Computed values

We ran r2SCAN molecular dynamics on one impact of a neutral 50 eV Ar atom on Si(100)-(2×1):H with one H per dimer Si atom (polar angle 75° from the surface normal, flight line 1.98 Å from H 1.4 Å over the top and 1.01 Å from H 1.4 Å over the top, slab temperature 0 K, depth = distance below the highest host atom, negative if above) (remark: one trajectory, not a mean) and found that its depth of the projectile (at 234 fs) is -4.25 Å.
We ran r2SCAN molecular dynamics on one impact of a neutral 5 eV F atom on reconstructed variant of F-bearing amorphous SiO2 (0° off-normal, 0 K slab, initial line of flight 0.56 Å from F (z = 1.4 Å) and 0.92 Å from Si (z = 2.3 Å), depth z positive into the slab from the outermost host atom) (remark: one trajectory, not a mean; a learned potential made the glass) and found that its depth of the projectile (at 1.3 fs) is -1.40 Å, its depth of the projectile (at 10.1 fs) is -0.77 Å, its depth of the projectile (at 19 fs) is -0.15 Å, its depth of the projectile (at 23.7 fs) is 0.11 Å, its depth of the projectile (at 37.5 fs) is 0.37 Å and its depth of the projectile (at 58.8 fs) is 0.80 Å.
When one impact of a neutral 35 eV Ar atom on rearranged form of amorphous Si3N4 with NH2 and NH (incident along the normal, aimed at a point 0.1 Å from the middle of the widest gap between the top atoms, on a line that passes 1.87 Å from H 2.1 Å below the top and 0.54 Å from N 3.1 Å below the top, slab at 0 K, depths below the host's highest atom, negative above it) is calculated with r2SCAN molecular dynamics (remark: the slab is thin for this impact; one trajectory, not a mean; a learned potential made the glass), the depth of the projectile (at 293.9 fs) is 1.03 Å and the depth of the projectile (at 349.9 fs) is -0.65 Å.
When one impact of a neutral 25 eV H atom on clean (110) surface of molybdenum (normal incidence, impact line 0.87 Å from a top Mo atom and 0.84 Å from another Mo atom 2.1 Å below the top, slab at 0 K, at peak force on the projectile) is calculated with r2SCAN molecular dynamics (remark: the slab is thin for this impact; one trajectory, not a mean; leaves out the loss to the electrons, which may be larger), the depth of the projectile (below the host's highest atom, negative above it) is 6.22 Å.
When one impact of a neutral 15 eV Ar atom on clean Cu(111) dosed with 9.1 Cl atoms per nm² (incident along the normal, aimed at a point 0.1 Å from the highest atom, which is Cl, on a line that passes 0.11 Å from Cl 1.6 Å above the top and 1.10 Å from Cu 0.4 Å below the top, slab at 0 K, depths below the host's highest atom, negative above it) is calculated with r2SCAN molecular dynamics (remark: one trajectory, not a mean), the depth of the projectile (at 92 fs) is -3.64 Å and the depth of the projectile (at 118.8 fs) is -4.23 Å.
We ran r2SCAN molecular dynamics on one impact of a neutral 50 eV Ar atom on Si0.5Ge0.5(100)-(2×1), with one Cl on each dimer atom (incident at 75° from the normal, on a line that passes 1.85 Å from Cl 1.9 Å above the top and 1.08 Å from Cl 2.0 Å above the top, slab at 0 K, depths below the host's highest atom, negative above it) (remark: one trajectory, not a mean) and found that its depth of the projectile (at 180.9 fs) is -5.74 Å.
We ran r2SCAN molecular dynamics on one impact of a neutral 50 eV Ar atom on clean Ge(100)-p(2×2) with buckled dimers (at normal incidence, aiming point 0.1 Å from the highest Ge atom, line of incidence 0.10 Å from surface Ge and 1.87 Å from Ge at a depth of 1.6 Å, substrate at 0 K, depths relative to the highest substrate atom, positive into the substrate) (remark: the slab is thin for this impact; one trajectory, not a mean) and found that its depth of the projectile (at 33.7 fs) is -1.51 Å, its depth of the projectile (at 47.5 fs) is -2.09 Å and its depth of the projectile (at 62 fs) is -2.71 Å.
When one impact of a neutral 4 eV Xe atom on bare Pt(111) (incident at 45° from the normal, on a line that passes 0.89 Å from Pt at the top and 1.11 Å from Pt at the top, slab at 0 K, depths below the host's highest atom, negative above it) is calculated with r2SCAN molecular dynamics (remark: one trajectory, not a mean), the depth of the projectile (at 148.4 fs) is -2.06 Å, the depth of the projectile (at 178.4 fs) is -2.19 Å, the depth of the projectile (at 214.4 fs) is -2.60 Å, the depth of the projectile (at 250.4 fs) is -3.06 Å, the depth of the projectile (at 322.4 fs) is -4.00 Å and the depth of the projectile (at 358.4 fs) is -4.46 Å.
When one impact of a neutral 5 eV Cl atom on free sheet of graphene (incident along the normal, aimed at a point 0.1 Å from the highest C atom, on a line that passes 0.10 Å from C at the top and 1.36 Å from C at the top, slab at 0 K, depths below the host's highest atom, negative above it) is calculated with r2SCAN molecular dynamics (remark: one trajectory, not a mean), the depth of the projectile (at 1.3 fs) is -3.43 Å, the depth of the projectile (at 12.2 fs) is -2.79 Å, the depth of the projectile (at 23.1 fs) is -2.18 Å, the depth of the projectile (at 36.7 fs) is -1.56 Å, the depth of the projectile (at 38.6 fs) is -1.52 Å and the depth of the projectile (at 78.2 fs) is -2.06 Å.
When one impact of a neutral 25 eV Ar atom on bare MgO(100) surface (incident along the normal, aimed at a point 0.1 Å from the highest Mg atom, on a line that passes 0.10 Å from Mg at the top and 0.09 Å from O 2.1 Å below the top, slab at 0 K, depths below the host's highest atom, negative above it) is calculated with r2SCAN molecular dynamics (remark: one trajectory, not a mean), the depth of the projectile (at 61.1 fs) is -1.11 Å, the depth of the projectile (at 83.2 fs) is -1.70 Å, the depth of the projectile (at 100.2 fs) is -2.37 Å, the depth of the projectile (at 115.2 fs) is -3.00 Å, the depth of the projectile (at 130.1 fs) is -3.63 Å and the depth of the projectile (at 145.1 fs) is -4.26 Å.
We ran r2SCAN molecular dynamics on one impact of a neutral 25 eV Ar atom on initially bare TiN(100), after adding 8.4 Cl per nm² (0° incidence, targeted 0.1 Å from the highest atom, which is Cl, passing 0.10 Å from Cl 2.2 Å over the top and 0.10 Å from Ti level with the top, 0 K slab, z positive into the surface from the host's highest atom) (remark: one trajectory, not a mean) and found that its depth of the projectile (at 62.6 fs) is -3.74 Å, its depth of the projectile (at 85.7 fs) is -4.29 Å, its depth of the projectile (at 108.1 fs) is -4.85 Å and its depth of the projectile (at 129.8 fs) is -5.40 Å.